Simulation summary

At the r²SCAN level, BiPd₈Pt₂ (space group C2/m) shows an imaginary part of the dielectric constant due to interband transitions at 3 eV of 11 and an imaginary part of the dielectric constant due to interband transitions at 5 eV of 5.1.
At the r²SCAN level, Ga₈Rh₃Y₃ (space group Immm) shows an imaginary part of the dielectric constant due to interband transitions at 0.5 eV of 53, an imaginary part of the dielectric constant due to interband transitions at 0.75 eV of 44, an imaginary part of the dielectric constant due to interband transitions at 1 eV of 35, an imaginary part of the dielectric constant due to interband transitions at 1.25 eV of 25, an imaginary part of the dielectric constant due to interband transitions at 1.5 eV of 22 and an imaginary part of the dielectric constant due to interband transitions at 2 eV of 21.
At the r²SCAN level, Sr2Pt4GeSi3 (space group P-4m2) shows an imaginary part of the dielectric constant due to interband transitions at 3 eV of 6.6 and an imaginary part of the dielectric constant due to interband transitions at 5 eV of 5.8.
According to r²SCAN, Zr2Pd2Ga3 (space group C2/m) has an imaginary part of the dielectric constant due to interband transitions at 3 eV of 14 and an imaginary part of the dielectric constant due to interband transitions at 5 eV of 9.9.
According to r²SCAN, Zr2Co (space group Pnma) has an imaginary part of the dielectric constant due to interband transitions at 0.5 eV of 55, an imaginary part of the dielectric constant due to interband transitions at 0.75 eV of 39, an imaginary part of the dielectric constant due to interband transitions at 1 eV of 27, an imaginary part of the dielectric constant due to interband transitions at 1.25 eV of 30, an imaginary part of the dielectric constant due to interband transitions at 1.5 eV of 29 and an imaginary part of the dielectric constant due to interband transitions at 2 eV of 23.
At the r²SCAN level, BaCuGeNi (space group R3m) shows an imaginary part of the dielectric constant due to interband transitions at 3 eV of 6.4 and an imaginary part of the dielectric constant due to interband transitions at 5 eV of 5.9.
At the r²SCAN level, Ru₂TaYb (space group P4/mmm) shows an imaginary part of the dielectric constant due to interband transitions at 3 eV of 18 and an imaginary part of the dielectric constant due to interband transitions at 5 eV of 14.
According to r2SCAN+rVV10, inverse perovskite NNd₃Sn has an imaginary part of the dielectric constant due to interband transitions at 0.5 eV of 2.2, an imaginary part of the dielectric constant due to interband transitions at 0.75 eV of 1.0, an imaginary part of the dielectric constant due to interband transitions at 1 eV of 16, an imaginary part of the dielectric constant due to interband transitions at 1.25 eV of 30, an imaginary part of the dielectric constant due to interband transitions at 1.5 eV of 21 and an imaginary part of the dielectric constant due to interband transitions at 2 eV of 15.
At the r²SCAN level, NSSc₄ (space group C2/m) shows an imaginary part of the dielectric constant due to interband transitions at 0.5 eV of 48, an imaginary part of the dielectric constant due to interband transitions at 0.75 eV of 38, an imaginary part of the dielectric constant due to interband transitions at 1 eV of 28, an imaginary part of the dielectric constant due to interband transitions at 1.25 eV of 20, an imaginary part of the dielectric constant due to interband transitions at 1.5 eV of 19 and an imaginary part of the dielectric constant due to interband transitions at 2 eV of 13.
At the r²SCAN level, GeRh₂Sn (space group Pmmn) shows an imaginary part of the dielectric constant due to interband transitions at 0.5 eV of 11, an imaginary part of the dielectric constant due to interband transitions at 0.75 eV of 11, an imaginary part of the dielectric constant due to interband transitions at 1 eV of 22, an imaginary part of the dielectric constant due to interband transitions at 1.25 eV of 28, an imaginary part of the dielectric constant due to interband transitions at 1.5 eV of 22 and an imaginary part of the dielectric constant due to interband transitions at 2 eV of 16.
According to r²SCAN, Mn₂PdPt (space group I4/mmm) has an imaginary part of the dielectric constant due to interband transitions at 3 eV of 16 and an imaginary part of the dielectric constant due to interband transitions at 5 eV of 6.3.
At the r²SCAN level, Ir₇PtRh₂ (space group P-1) shows an imaginary part of the dielectric constant due to interband transitions at 0.5 eV of 183, an imaginary part of the dielectric constant due to interband transitions at 0.75 eV of 88, an imaginary part of the dielectric constant due to interband transitions at 1 eV of 56, an imaginary part of the dielectric constant due to interband transitions at 1.25 eV of 45, an imaginary part of the dielectric constant due to interband transitions at 1.5 eV of 40 and an imaginary part of the dielectric constant due to interband transitions at 2 eV of 34.
At the r²SCAN level, CaCuIn (space group Pnma) shows an imaginary part of the dielectric constant due to interband transitions at 0.5 eV of 43, an imaginary part of the dielectric constant due to interband transitions at 0.75 eV of 43, an imaginary part of the dielectric constant due to interband transitions at 1 eV of 40, an imaginary part of the dielectric constant due to interband transitions at 1.25 eV of 32, an imaginary part of the dielectric constant due to interband transitions at 1.5 eV of 27 and an imaginary part of the dielectric constant due to interband transitions at 2 eV of 21.
At the r2SCAN+rVV10 level, Ba2AuSe (space group Cmcm) shows an imaginary part of the dielectric constant due to interband transitions at 0.5 eV of 7.4, an imaginary part of the dielectric constant due to interband transitions at 0.75 eV of 6.9, an imaginary part of the dielectric constant due to interband transitions at 1 eV of 4.6, an imaginary part of the dielectric constant due to interband transitions at 1.25 eV of 4.8, an imaginary part of the dielectric constant due to interband transitions at 1.5 eV of 3.2 and an imaginary part of the dielectric constant due to interband transitions at 2 eV of 2.1.
According to r²SCAN, Ag3Au2Zn2 (space group Immm) has an imaginary part of the dielectric constant due to interband transitions at 3 eV of 6.6 and an imaginary part of the dielectric constant due to interband transitions at 5 eV of 3.9.
According to r²SCAN, Au₆CaZn₃ (space group P1) has an imaginary part of the dielectric constant due to interband transitions at 0.5 eV of 188, an imaginary part of the dielectric constant due to interband transitions at 0.75 eV of 82, an imaginary part of the dielectric constant due to interband transitions at 1 eV of 46, an imaginary part of the dielectric constant due to interband transitions at 1.25 eV of 27, an imaginary part of the dielectric constant due to interband transitions at 1.5 eV of 18 and an imaginary part of the dielectric constant due to interband transitions at 2 eV of 9.5.
According to r²SCAN, Ga₆In₂Mg (space group P6/mmm) has an imaginary part of the dielectric constant due to interband transitions at 3 eV of 12 and an imaginary part of the dielectric constant due to interband transitions at 5 eV of 2.9.
At the r2SCAN+rVV10 level, BiCaZr (space group P4/nmm) shows an imaginary part of the dielectric constant due to interband transitions at 3 eV of 15 and an imaginary part of the dielectric constant due to interband transitions at 5 eV of 8.9.
At the r²SCAN level, MgNi4Si2 (space group I4/mcm) shows an imaginary part of the dielectric constant due to interband transitions at 0.5 eV of 63, an imaginary part of the dielectric constant due to interband transitions at 0.75 eV of 36, an imaginary part of the dielectric constant due to interband transitions at 1 eV of 27, an imaginary part of the dielectric constant due to interband transitions at 1.25 eV of 21, an imaginary part of the dielectric constant due to interband transitions at 1.5 eV of 22 and an imaginary part of the dielectric constant due to interband transitions at 2 eV of 13.
According to r²SCAN, Al₂Cu₄MgZn (space group P4/mmm) has an imaginary part of the dielectric constant due to interband transitions at 3 eV of 19 and an imaginary part of the dielectric constant due to interband transitions at 5 eV of 5.4.
At the r²SCAN level, PtTiZn (space group Cmcm) shows an imaginary part of the dielectric constant due to interband transitions at 3 eV of 12 and an imaginary part of the dielectric constant due to interband transitions at 5 eV of 13.
At the r²SCAN level, NdCrAsO (space group P4/nmm) shows an imaginary part of the dielectric constant due to interband transitions at 0.5 eV of 10, an imaginary part of the dielectric constant due to interband transitions at 0.75 eV of 18, an imaginary part of the dielectric constant due to interband transitions at 1 eV of 9.5, an imaginary part of the dielectric constant due to interband transitions at 1.25 eV of 1.9, an imaginary part of the dielectric constant due to interband transitions at 1.5 eV of 1.9 and an imaginary part of the dielectric constant due to interband transitions at 2 eV of 5.0.
According to r²SCAN, MnSb₂Yb (space group P4/nmm) has an imaginary part of the dielectric constant due to interband transitions at 0.5 eV of 67, an imaginary part of the dielectric constant due to interband transitions at 0.75 eV of 54, an imaginary part of the dielectric constant due to interband transitions at 1 eV of 18, an imaginary part of the dielectric constant due to interband transitions at 1.25 eV of 14, an imaginary part of the dielectric constant due to interband transitions at 1.5 eV of 14 and an imaginary part of the dielectric constant due to interband transitions at 2 eV of 12.
At the r²SCAN level, Hf₇Sc (space group Immm) shows an imaginary part of the dielectric constant due to interband transitions at 0.5 eV of 56, an imaginary part of the dielectric constant due to interband transitions at 0.75 eV of 49, an imaginary part of the dielectric constant due to interband transitions at 1 eV of 49, an imaginary part of the dielectric constant due to interband transitions at 1.25 eV of 45, an imaginary part of the dielectric constant due to interband transitions at 1.5 eV of 32 and an imaginary part of the dielectric constant due to interband transitions at 2 eV of 23.
According to r²SCAN, La2Ag3 (space group Fdd2) has an imaginary part of the dielectric constant due to interband transitions at 3 eV of 6.4 and an imaginary part of the dielectric constant due to interband transitions at 5 eV of 5.3.
According to r²SCAN, Ag₃CoY₄ (space group P4/mmm) has an imaginary part of the dielectric constant due to interband transitions at 3 eV of 8.3 and an imaginary part of the dielectric constant due to interband transitions at 5 eV of 6.5.
At the r²SCAN level, CuRh₃Y₂ (space group R-3m) shows an imaginary part of the dielectric constant due to interband transitions at 0.5 eV of 66, an imaginary part of the dielectric constant due to interband transitions at 0.75 eV of 59, an imaginary part of the dielectric constant due to interband transitions at 1 eV of 45, an imaginary part of the dielectric constant due to interband transitions at 1.25 eV of 41, an imaginary part of the dielectric constant due to interband transitions at 1.5 eV of 31 and an imaginary part of the dielectric constant due to interband transitions at 2 eV of 21.
At the r2SCAN+rVV10 level, La2PtS (space group R-3m) shows an imaginary part of the dielectric constant due to interband transitions at 3 eV of 4.0 and an imaginary part of the dielectric constant due to interband transitions at 5 eV of 8.2.
According to r²SCAN, CeFe₂P₂ (space group I4/mmm) has an imaginary part of the dielectric constant due to interband transitions at 3 eV of 9.7 and an imaginary part of the dielectric constant due to interband transitions at 5 eV of 11.
At the r²SCAN level, Ir₂MoZn₂ (space group Cmmm) shows an imaginary part of the dielectric constant due to interband transitions at 0.5 eV of 40, an imaginary part of the dielectric constant due to interband transitions at 0.75 eV of 30, an imaginary part of the dielectric constant due to interband transitions at 1 eV of 33, an imaginary part of the dielectric constant due to interband transitions at 1.25 eV of 41, an imaginary part of the dielectric constant due to interband transitions at 1.5 eV of 37 and an imaginary part of the dielectric constant due to interband transitions at 2 eV of 29.
At the r²SCAN level, Pd₅Sn₃ (space group Cmmm) shows an imaginary part of the dielectric constant due to interband transitions at 3 eV of 10 and an imaginary part of the dielectric constant due to interband transitions at 5 eV of 8.7.
According to r²SCAN, Ca₂Rh₂Tl₃ (space group C2/m) has an imaginary part of the dielectric constant due to interband transitions at 3 eV of 12 and an imaginary part of the dielectric constant due to interband transitions at 5 eV of 5.8.